Calculated properties

As measured, unstrained CSi (3C, F-43m) has a smallest direct gap of 6.0 eV (298 K). With GFN1-xTB (tight binding), we obtain for wurtzite CSi (+2% biaxial strain in the (11-20) plane, other dimensions held) a theoretical minimum direct band gap of 4.037 eV.
With PET-OMat-S (machine-learned potential), we obtain for GeS4Sc2 in I-4m2, #119 an E_f of -1.34 eV atom⁻¹.
Calculations on intermetallic CaHfFe4 in P-6m2, #187 (no spin) with DFT (r2SCAN) yield a density of states N(E) averaged over approximately EF ± 0.4 eV of 1.607 states/eV per atom.
Calculations on BiGeSbTe4 in R3m, #160 with DFT (LDA) (remark: doubtful: it includes the strain energy of another functional's geometry) yield an E_f of 0.03 eV atom⁻¹.
Calculations on lead niobium oxide (Pb3Nb2O8) in C2, #5 with DFT (r2SCAN) yield a direction-averaged hole mass mh (harmonic mean) of 1.197 m_0.
With mBJ, we obtain for Hf3GeO8 in P2/m (at 3 GPa) an electron band mass of 0.65 m_0.
In the lab, PbS (Fm-3m) at ambient pressure shows a band gap of 0.4 eV (298 K). With DFT (PBEsol), we obtain for galena (PbS) in Fm-3m, #225 (at 4 GPa) a theoretical band-gap energy of 0.00 eV.
Calculations on FeCoF4 in Cmmm with revPBE yield a highest spin magnetic moment among all atomic sites of 3.780 μ_B.
Calculations on Al2AsInP4 in P3m1, #156 with GFN1-xTB (tight binding) yield a bulk modulus of 67 GPa.
Calculations on ruthenium cobalt nickel silicide (RuCoNi2Si8) in R3m, #160 with DFT (PBEsol) yield an E_f of -0.48 eV atom⁻¹.
Calculations on intermetallic Ti2Ga in P6_3/mmc, #194 (at 5 GPa) with DFT (LDA) yield a density of states N(E) averaged over approximately EF ± 0.2 eV of 1.073 states/eV per atom.
With DFT (PBEsol), we obtain for barium zirconium lead oxide (Ba2ZrPbO6) in I4/m, #87 (-0.8% biaxial strain in the (001) plane) (remark: without LO-TO splitting) a highest optical phonon frequency at Γ of 728 cm⁻¹.